Computed values

| compound | symmetry | case | theory | remark | net magnetization [μB/atom] | measured |
|---|---|---|---|---|---|---|
| intermetallic LiCo$_{6}$Bi$_{4}$ | P$\bar{6}$m2, No. 187 | - | rSCAN | - | 0.8 | - |
| intermetallic Fe$_{2}$CoMn | R3m, No. 160 | -1.5% biaxial strain in the (0001) plane, other dimensions held | GGA-PBE | doubtful | 0.9 | - |
| TiCdH$_{3}$F$_{3}$ | Pmmm, No. 47 | - | GGA-PBEsol | - | 0.0 | - |
| vanadium tin sulfide VSnS$_{4}$ | P$\bar{3}$m1, No. 164 | +2% uniaxial strain along [1-100] | DFT-LDA | - | 0.2 | - |
| ReSnS$_{3}$Se | P3m1, No. 156 | at 1 GPa | HSEsol | - | 0.5 | - |
| intermetallic RuCo | Pm$\bar{3}$m, No. 221 | - | r²SCAN | - | 2.0 | - |
| intermetallic Ni$_{3}$Pt | Fm$\bar{3}$m, No. 225 | - | GGA-PBE | - | 0.5 | Ni0.75Pt0.25 (alloy): saturation moment per atom 0.44 μB |
| intermetallic TiAgCoAl | Pmmm, No. 47 | on the lattice of TiRhCoAl | DFT-LDA | - | 0.0 | - |
| intermetallic NiCu | P4/mmm, No. 123 | on the lattice of AuCu | MS2 | - | 0.4 | - |
| titanium tantalum vanadium sulfide Ti$_{2}$TaVS$_{8}$ | Cmm2, No. 35 | +1% biaxial strain in the (100) plane | GGA-PBEsol | - | 0.1 | - |
| intermetallic Mn$_{2}$Fe$_{2}$Hg$_{9}$ | I$\bar{4}$3m, No. 217 | - | GGA-PBE | - | 0.9 | - |
| L12 Zn$_{3}$Mn | - | spins alternating (001) planes | RPBE | - | 0.0 | - |